Tl4CaTe3 (I4/mcm), (001) surface / r²SCAN+rVV10 (remark: may be polar) / surface energy γ 0.56 J/m2